Q: What does r2SCAN+rVV10 give for the reaction Zr-O + H2 → Zr-H + H-O of one molecule with one Zr-O bond in glassy Zr2Al2O7 (at one 2.12 Å bond picked for a low transition state, with the attacked Zr bonded to 6 O, and the leaving O to 2 Al and 1 Zr at angles of 108° and 130° to the bond) (remark: a learned potential made the glass)?
A: The ΔZPE of the pre-reaction complex (vs. free molecule + bare glass) is 0.20 eV.

Task: estimate the r2SCAN+rVV10 result for the reaction Si-O + HBr → Si-Br + H-O of one molecule with one Si-O bond in amorphous Si40O70 (SiOₓ, x = 1.75) (at one 1.62 Å bond picked as typical, with the attacked Si bonded to 4 O, and the leaving O to 2 Si at an angle of 127° to the bond) (remark: the glass is a bond-switching model).
Answer: ΔZPE of the pre-reaction complex (vs. free molecule + bare glass) 0.05 eV

Task: estimate the r2SCAN+rVV10 result for the reaction Si-Si + HBr → Si-Br + H-Si of one molecule with one Si-Si bond in silicon (amorphous, hydrogenated, 10 at.% H, cell formula H12Si108) (at one 2.43 Å bond picked for a low transition state, with the attacked Si bonded to 4 Si, and the leaving Si to 4 Si at angles of 94°, 104° and 126° to the bond) (remark: a learned potential made the glass; some cells of the glass have a lower form).
Answer: ΔZPE of the pre-reaction complex (vs. free molecule + bare glass) 0.02 eV and zero-point vibrational energy (ZPVE) correction to the saddle-point energy relative to the free molecule and the gas-free glass -0.05 eV

Task: estimate the r2SCAN+rVV10 result for the reaction Ge-Ge + NH3 → Ge-NH2 + H-Ge of one molecule with one Ge-Ge bond in amorphous GeSe (at one 2.47 Å bond picked as typical, with the attacked Ge bonded to 2 Se and 2 Ge, and the leaving Ge to 2 Se and 2 Ge at angles of 91°, 102° and 151° to the bond) (remark: a learned potential made the glass).
Answer: ΔZPE of the pre-reaction complex (vs. free molecule + bare glass) 0.11 eV, zero-point vibrational energy (ZPVE) correction to the saddle-point energy relative to the free molecule and the gas-free glass -0.06 eV and reaction-energy zero-point correction ΔZPE (free gas and pristine glass as reference) -0.04 eV

Task: estimate the r2SCAN+rVV10 result for the reaction In-O + H2 → In-H + H-O of one molecule with one In-O bond in glassy In2O3 (at one 2.13 Å bond picked for a low transition state, with the attacked In bonded to 5 O, and the leaving O to 4 In at angles of 102°, 112° and 141° to the bond) (remark: a learned potential made the glass; other bonds change too; includes a lasting rearrangement of the glass).
Answer: ΔZPE of the pre-reaction complex (vs. free molecule + bare glass) 0.18 eV

Task: estimate the r2SCAN+rVV10 result for the reaction Si-C + CH3OH → Si-OCH3 + H-C of one molecule with one Si-C bond in amorphous SiOCN with 11% H (modelled as Si40O40N18C10H14) (at one 1.86 Å bond picked as typical, with the attacked Si bonded to 2 O, 1 N and 1 C, and the leaving C to 2 H and 2 Si at angles of 109°, 110° and 112° to the bond) (remark: the glass is a bond-switching model).
Answer: ΔZPE of the pre-reaction complex (vs. free molecule + bare glass) 0.05 eV and zero-point vibrational energy (ZPVE) correction to the saddle-point energy relative to the free molecule and the gas-free glass -0.07 eV

Task: estimate the r2SCAN+rVV10 result for the reaction Si-O + NH3 → Si-NH2 + H-O of one molecule with one Si-O bond in glassy ZrSiO4 (at one 1.67 Å bond picked for a low transition state, with the attacked Si bonded to 4 O, and the leaving O to 1 Si and 2 Zr at angles of 98° and 105° to the bond) (remark: a learned potential made the glass; other bonds change too).
Answer: ΔZPE of the pre-reaction complex (vs. free molecule + bare glass) 0.17 eV and reaction-energy zero-point correction ΔZPE (free gas and pristine glass as reference) 0.11 eV

Q: What does r2SCAN+rVV10 give for the reaction Si-H + H2 → Si-H + H2 of one molecule with one Si-H bond in silicon-rich hydrogenated amorphous silicon nitride (SiN:H) with 13% H (modelled as Si52N56H16) (at one 1.48 Å bond picked as typical, with the attacked Si bonded to 1 H and 3 N, and the leaving H to 1 Si) (remark: the glass is a bond-switching model)?
A: The ΔZPE of the pre-reaction complex (vs. free molecule + bare glass) is 0.09 eV.

Q: What does r2SCAN+rVV10 give for the reaction Si-O + HCl → Si-Cl + H-O of one molecule with one Si-O bond in glassy Hf2Si2O5N2 (at one 1.67 Å bond picked as typical, with the attacked Si bonded to 2 O and 2 N, and the leaving O to 2 Si at an angle of 129° to the bond) (remark: a learned potential made the glass; other bonds change too)?
A: The ΔZPE of the pre-reaction complex (vs. free molecule + bare glass) is 0.08 eV and the reaction-energy zero-point correction ΔZPE (free gas and pristine glass as reference) is 0.16 eV.

Task: estimate the r2SCAN+rVV10 result for the reaction Si-O + HCl → Si-Cl + H-O of one molecule with one Si-O bond in normal-density amorphous SiO2 generated by bond switching (at one 1.62 Å bond picked for a low transition state, with the attacked Si bonded to 4 O, and the leaving O to 2 Si at an angle of 122° to the bond) (remark: the glass is a bond-switching model).
Answer: ΔZPE of the pre-reaction complex (vs. free molecule + bare glass) 0.06 eV

Task: estimate the r2SCAN+rVV10 result for the reaction Al-N + H2 → Al-H + H-N of one molecule with one Al-N bond in glassy Al3O3N (at one 1.85 Å bond picked as typical, with the attacked Al bonded to 2 O and 2 N, and the leaving N to 4 Al at angles of 85°, 107° and 125° to the bond) (remark: a learned potential made the glass).
Answer: ΔZPE of the pre-reaction complex (vs. free molecule + bare glass) 0.24 eV